Calculated properties

We ran r²SCAN on IrCoTi4 (I4_1/amd) (remark: the magnetic order is undecided) and found that its total magnetic moment per atom is 0.00 μ_B/atom. When Ir2Sc6B (P4/mmm) is calculated with r²SCAN, the total magnetic moment per atom is 0.00 μ_B/atom. When RuAu2Se3 (P1) is calculated with r2SCAN+rVV10, the total magnetic moment per atom is 0.00 μ_B/atom. When Cu2PtTi (Pmn2_1) is calculated with r²SCAN, the total magnetic moment per atom is 0.00 μ_B/atom. When Ga3BiO6 (C2/m) is calculated with r2SCAN+rVV10, the total magnetic moment per atom is 0.00 μ_B/atom. When TiSi3 (Cmcm) is calculated with r²SCAN, the total magnetic moment per atom is 0.00 μ_B/atom. When AlCuTeS (Cc) is calculated with r²SCAN, the total magnetic moment per atom is 0.00 μ_B/atom. When K3Mn5Al2Ti2O18 (P1) is calculated with r2SCAN+rVV10 (remark: the magnetic order is undecided), the total magnetic moment per atom is 0.00 μ_B/atom. When Mo3AlO6 (C2/m) is calculated with r²SCAN, the total magnetic moment per atom is 0.00 μ_B/atom. We ran r²SCAN on V14Mn11C10 (I4/m) and found that its total magnetic moment per atom is 0.56 μ_B/atom. We ran r2SCAN+rVV10 on Ag2BiGeO5 (P4/nmm) and found that its total magnetic moment per atom is 0.00 μ_B/atom. When Ba2CaRuSb3 (P21/m) is calculated with r²SCAN, the total magnetic moment per atom is 0.00 μ_B/atom.